Simulation summary

Formula & Functional & Remark & std. dev. of ΔE$_{r}$ per H over sites, vacancy filled from H$_{2}$ gas, charge 0 when empty and +1 when filled, Fermi level at the conduction band minimum [eV] & std. dev. of ΔE$_{r}$ per H over sites, vacancy filled from H$_{2}$ gas, charge +2 when empty and +1 when filled, Fermi level at the conduction band minimum [eV] \\
\hline
single hydrogen atom at an oxygen vacancy site in amorphous In-Sn-Zn oxide, cation ratio In:Sn:Zn = 1:1:1 & HSE06 & a learned potential made the glass; not checked against measurements & 0.39 & 0.47 \\